First-principles data

Crystal; Space group; Method; Result
PaIr3B2; C2/m; DFT (r2SCAN); "highest magnetic moment on any atom 0.46 μ_B; net magnetization 0.00 T; magnitude of the spin polarization at the Fermi level 0.0 %; energy by which FM order is favored over the best competing order -1016 meV per magnetic atom"
PbTh3Si4O16; C222; r²SCAN+rVV10; average volume per atom 13 Å³ per atom